Q: What does r2SCAN meta-GGA give for Ba2 H2 Se1 (I4/mmm)?
A: The lowest optical phonon frequency at Γ (imaginary shown as negative) is 72.02 1/cm.

Q: What does DFT (PBEsol) give for L12 CrPt₃?
A: The lowest optical phonon frequency at Γ (imaginary shown as negative) is 125.5 1/cm.

Task: estimate the rVV10 result for H2 I1 Rb1 (Pmmn) (same cell size and shape as CsH₂I).
Answer: lowest optical phonon frequency at Γ (imaginary shown as negative) -156.0 1/cm

Task: estimate the HSE06 hybrid DFT result for MgTiRuIr (F-43m) (-1% biaxial strain in the (111) plane).
Answer: lowest optical phonon frequency at Γ (imaginary shown as negative) 176.4 1/cm

Q: What does DFT (PBEsol) give for Ag2 Mo2 Rh1 Ru3 (Amm2)?
A: The lowest optical phonon frequency at Γ (imaginary shown as negative) is 73.29 1/cm, the EPC constant λ is 0.437 and the average distance an electron travels between collisions at 300 K is 5.388 nm.

Task: estimate the DFT (PBEsol) result for C1 Fe2 Ga1 (C2/m) (remark: not the ground state; doubtful: it relaxed to a cell whose proportions differ from the given one's by over 8%).
Answer: lowest optical phonon frequency at Γ (imaginary shown as negative) 107.5 1/cm

Q: What does BEEF-vdW give for Br1 Ga1 S1 (Pmn2₁)?
A: The lowest optical phonon frequency at Γ (imaginary shown as negative) is 43.68 1/cm.

Q: What does DFT-LDA give for Ca1 Cu2 Mg2 (I4/mmm)?
A: The lowest optical phonon frequency at Γ (imaginary shown as negative) is 113.5 1/cm.

Task: estimate the PET-OMat-S+D3(BJ) (machine-learned potential) result for C₂H₆Zn (P2₁/c).
Answer: lowest optical phonon frequency at Γ (imaginary shown as negative) 62.59 1/cm

Task: estimate the DFT (PBEsol) result for O2 Pb1 (I4/m) (uniaxial strain ∥ [110]: -4.5%, transverse dimensions constant).
Answer: lowest optical phonon frequency at Γ (imaginary shown as negative) 42.43 1/cm

Q: What does PET-MAD-S 1.6 (machine-learned potential) give for Ga3 Ti4 (P6/mmm)?
A: The lowest optical phonon frequency at Γ (imaginary shown as negative) is 130.6 1/cm.

Task: estimate the DFT (PBEsol) result for S3 Se2 Te1 Zn6 (P31m).
Answer: lowest optical phonon frequency at Γ (imaginary shown as negative) 56.16 1/cm

Task: estimate the HSE06 hybrid DFT result for Pt2 Sn1 Y1 (Fm3̄m).
Answer: lowest optical phonon frequency at Γ (imaginary shown as negative) 22.82 1/cm

Q: What does MEAM (force field) give for L12-ordered CoPt₃ (ε_biax = +1.5% in the (001) plane)?
A: The lowest optical phonon frequency at Γ (imaginary shown as negative) is 116.5 1/cm.

Task: estimate the rVV10 result for ordered MoS₀.₂₅Te₁.₇₅ (P3m1) (-3% strain applied along the [0001] axis).
Answer: lowest optical phonon frequency at Γ (imaginary shown as negative) 18.21 1/cm

Task: estimate the DFT (PBEsol) result for FrK4Br5 (Immm) (+3.6% uniaxial strain along [010], other dimensions held).
Answer: lowest optical phonon frequency at Γ (imaginary shown as negative) 24.44 1/cm, mean electronic dielectric constant ε∞ 2.605 and polarization-averaged long-wavelength refractive index 1.614